crystal & space group & case & theory & calculated band gap [eV] \\
\hline
NbAg$_{2}$CuS$_{3}$Te & Cm, monoclinic & Cm order with 67% unlike pairs & GW (G₀W₀@r²SCAN) & 2.5 \\
perovskite CaRbH$_{3}$ & - & - & GW (G₀W₀@PBE) & 5.8 \\